{"formula": "trigonal Ti₃O", "sg": "#163", "case": "substitutional F on the O site (FO) (site 1 of 2), 1 in 12", "xc": "r²SCAN", "energy of substitution [eV]": 2.1}
{"formula": "tetragonal SrZrB₄C₄", "sg": "#83", "case": "substitutional Y on the Sr site (YSr), 1 in 4", "xc": "GGA-PBEsol", "energy of substitution [eV]": -1.2}
{"formula": "monoclinic Ge₃Si₂C", "sg": "#8", "case": "substitutional As on the Ge site (AsGe) (next to 1 C), 1 in 18", "xc": "PET-MAD-S 1.6 (machine-learned potential)", "energy of substitution [eV]": 0.4}
{"formula": "Ge2SSe3", "sg": "C2", "case": "P substituting for Se (site 1 of 2), under +2% of biaxial strain in the (100) plane ({001} on the underlying tetragonal axes), 1 in 18", "xc": "PET-OMat-S (machine-learned potential)", "energy of substitution [eV]": 1.4}
{"formula": "GeTiO4", "sg": "P-421m", "case": "Sc substituting for Ti, 1 in 4", "xc": "PET-OMat-S (machine-learned potential)", "energy of substitution [eV]": 1.2}
{"formula": "δ′-Ti2N", "sg": "I41/amd", "case": "B substituting for N, 1 in 10", "xc": "r²SCAN", "energy of substitution [eV]": 3.5}
{"formula": "defect chalcopyrite zinc thiogallate", "sg": "#82", "case": "substitutional Cd on the Zn site (CdZn), 1 in 5", "xc": "GGA-PBEsol", "energy of substitution [eV]": 0.4}
{"formula": "orthorhombic MoPt₂Si₃", "sg": "#26", "case": "substitutional Zn on the Si site (ZnSi) (next to 1 Mo, 5 Pt and 2 Si), 1 in 12", "xc": "GGA-PBE", "remark": "doubtful: it includes the strain energy of another functional's geometry", "energy of substitution [eV]": 0.7}
{"formula": "trigonal Ca₂AsCl", "sg": "#156", "case": "substitutional S on the Cl site (SCl), 1 in 9", "xc": "GGA-PBE", "remark": "doubtful: it includes the strain energy of another functional's geometry", "energy of substitution [eV]": 1.5}
{"formula": "tetragonal lithium aluminide (LiAl)", "sg": "#141", "case": "substitutional Mg on the Li site (MgLi), under -0.75% of biaxial strain in the (001) plane, 1 in 16", "xc": "LDA", "remark": "doubtful: it includes the strain energy of another functional's geometry", "energy of substitution [eV]": 0.9}
{"formula": "rhombohedral AlBN₂", "sg": "#160", "case": "substitutional Si on the N site (SiN) (site 4 of 4), 1 in 16", "xc": "MACE-MPA-0 (machine-learned potential)", "energy of substitution [eV]": 4.7}
{"formula": "rock salt tin(II) selenide", "sg": "#225", "case": "substitutional Ag on the Sn site (AgSn), 1 in 16", "xc": "GGA-PBE", "remark": "doubtful", "energy of substitution [eV]": 0.7}
{"formula": "orthorhombic ordered Hf₀.₅Ti₀.₅O₂", "sg": "#31", "case": "substitutional Sb on the Ti site (SbTi), 1 in 4", "xc": "GGA-PBE", "remark": "doubtful: it includes the strain energy of another functional's geometry", "energy of substitution [eV]": 6.3}
{"formula": "Na3As-type lithium phosphide", "case": "substitutional S on the P site (SP), 1 in 6", "xc": "MACE-MPA-0 (machine-learned potential)", "energy of substitution [eV]": -1.4}
{"formula": "trigonal TaNbN", "sg": "#157", "case": "substitutional C on the N site (CN) (site 2 of 2), 1 in 9", "xc": "SevenNet-l3i5 (machine-learned potential)", "energy of substitution [eV]": 1.6}
{"formula": "monoclinic ordered Ge₀.₄Si₀.₆", "sg": "#8", "case": "substitutional P on the Si site (PSi) (site 4 of 6), 1 in 18", "xc": "SCAN", "remark": "doubtful: it includes the strain energy of another functional's geometry", "energy of substitution [eV]": 0.4}
{"formula": "cubic cesium hexabromoselenate (Cs₂SeBr₆)", "sg": "#225", "case": "substitutional Sr on the Cs site (SrCs), 1 in 8", "xc": "PET-MAD-S 1.6 (machine-learned potential)", "energy of substitution [eV]": -1.5}
{"formula": "rhombohedral PtTe", "sg": "#166", "case": "substitutional In on the Pt site (InPt), 1 in 14", "xc": "GGA-PBE", "remark": "doubtful: it includes the strain energy of another functional's geometry", "energy of substitution [eV]": 0.5}
{"formula": "Ti4GaAl3", "sg": "Pmmm", "case": "Zr substituting for Ti, 1 in 16", "xc": "AM05", "remark": "doubtful: it includes the strain energy of another functional's geometry", "energy of substitution [eV]": 0.1}
{"formula": "hexagonal ordered Ge₀.₅Si₀.₅C", "sg": "#187", "case": "substitutional Bi on the Ge site (BiGe), 1 in 9", "xc": "r2SCAN+D3(BJ)", "remark": "doubtful", "energy of substitution [eV]": 3.5}
{"formula": "trigonal platinum ditelluride (PtTe₂)", "sg": "#164", "case": "substitutional As on the Te site (AsTe), 1 in 18", "xc": "PBE+D3(BJ)", "energy of substitution [eV]": 0.2}
{"formula": "D019 NbCo₃", "case": "substitutional W on the Nb site (WNb), 1 in 6", "xc": "LDA", "remark": "doubtful: it includes the strain energy of another functional's geometry", "energy of substitution [eV]": 0.2}
{"formula": "SrPdZnSi2", "sg": "I-4m2", "case": "Cu substituting for Zn, 1 in 5", "xc": "GGA-PBE", "energy of substitution [eV]": 0.0}
{"formula": "trigonal CdHgZn₂S₄", "sg": "#156", "case": "substitutional Al on the Zn site (AlZn) (site 2 of 2), 1 in 8", "xc": "GGA-PBEsol", "energy of substitution [eV]": 0.4}